Calculated properties

When Y$_3$MnO$_6$ (space group R-3, no. 148) is calculated with r2SCAN+U, the energy of formation is -3.45 eV/atom.

We ran r2SCANh on TiP$_2$S$_6$ (space group Fdd2, no. 43) and found that its theoretical band gap is 2.30 eV.

When In$_3$Mo$_4$N$_8$ (space group P6$_3$/mmc, no. 194) is calculated with r²SCAN, the density is 7.92 g/cm³, the cohesive energy is 4.84 eV/atom and the states at Fermi level is 0.152 per eV per atom.

We ran r²SCAN on CaMnBeP$_2$ (space group P3m1, no. 156) and found that its net moment is 0.00 μB/atom.

When Hg$_{15}$Ni$_{13}$O$_{28}$ (space group P-3, no. 147) is calculated with r²SCAN, the energy of formation is -0.74 eV/atom.

When Lu2NiGeF2 (space group P3m1) is calculated with HSE06, the volume is 16.8 Å³/atom.

We ran r²SCAN on VO(PO$_4$) (vanadium oxyphosphate) (space group Cmcm, no. 63) and found that its shear modulus is 61 GPa and its Young's modulus is 159 GPa.

When RbLi6Ni2N3 (space group R-3m) is calculated with r²SCAN, the energy of formation is -0.34 eV/atom.